DFT results

With OFR2, we obtain for a neutral vanadium-site vacancy in Ti2VCN2 (I4/mmm) (30-atom supercell) an average DOS within approximately ±0.4 eV of the Fermi level of 0.296 states/eV per atom.

Calculations on a Fe5Ir(110) slab (P4/mmm) (7.9 Å thick film) with r2SCAN meta-GGA yield an average DOS within approximately ±0.2 eV of the Fermi level of 0.723 states/eV per atom, an electron spin polarization in an energy window around EF of -55.22 % and a highest spin moment of any atom of 3.210 Bohr magnetons.

Calculations on Ag substituting for Mo (site 1 of 2) in δ-MoN (P6_3mc) (substitution level 1/16) with r2SCAN meta-GGA yield a substitution energy E_sub of 4.1 eV.

Calculations on a neutral Al-on-Ta antisite defect in HfTaAl4 (F-43m) (24-atom cell, chemical potentials of the pure elements) with DFT (PBEsol) yield an energy of formation of 1.2 eV.

Calculations on a neutral Pd-site vacancy in FePt4Pd4 (I4/mmm) (27-atom cell, chemical potentials of the pure elements) with PET-OMat-S (machine-learned potential) yield an energy of formation of 1.4 eV.

With HSE06 hybrid DFT, we obtain for Mg substituting for Nb in Ba3SrNb2O9 (P-3m1) (1 in 4) (remark: doubtful: a label or description may not fit the structure that was computed) an average distance from the dopant site to its 3 nearest neighbors of 2.028 Å.

Calculations on Si2C (I-4m2) with r2SCAN meta-GGA yield an average DOS within approximately ±0.4 eV of the Fermi level of 0.112 states/eV per atom.

Calculations on a (001) film of CaLaSi2 (about 13 Å thick (on the ordered crystal's own axes)) with WC yield a WF of 3.8 eV.

With DFT (PBEsol), we obtain for FeIr2 (C2/m) (remark: not the ground state) a min. optical phonon freq. at Γ (imag. as negative) of 106.2 cm^-1.

Calculations on a La5NS4(110) slab (I4/mmm) (5.7 Å thick film) with PET-OMat-S (machine-learned potential) yield a specific surface energy of 0.5 J/m².

Calculations on VCuAu (Ama2) with PET-OMat-S (machine-learned potential) yield a GH of 45.84 GPa, a Young's modulus E in the Hill approximation of 121.9 GPa, a frequency of the highest optical mode at Γ in the computed cell of 236.2 cm^-1, a νH of 0.329, a polycrystalline P-wave velocity of 3.893 km s⁻¹ and a S-wave velocity of the polycrystalline material of 1.964 km s⁻¹.

Calculations on a neutral Zr-site vacancy in Zr2MoSi6 (C222) (36-atom cell, chemical potentials of the pure elements) with r²SCAN+SOC (remark: doubtful: it includes the strain energy of another functional's geometry) yield an energy of formation of 4.2 eV.

Calculations on Al substituting for Mg in MgTiTa (P4/nmm) (x_Al = 5.56%) with HSE06 hybrid DFT yield an average DOS within approximately ±0.4 eV of the Fermi level of 0.639 states/eV per atom.

With r2SCAN meta-GGA, we obtain for Zr substituting for Nb (next to 12 Co, 1 Nb and 3 W) in TaNb2WCo8 (P3m1) (substitution level 1/6) a substitution energy E_sub of -0.1 eV.

Calculations on NbVCo2 (P4/mmm) with DFT (PBEsol) (remark: doubtful) yield an average DOS within approximately ±0.2 eV of the Fermi level of 1.120 states/eV per atom.

Calculations on a TaCrN(10-10) slab (P31m) (8.7 Å thick film) with HISS yield a highest spin moment of any atom of 2.925 Bohr magnetons.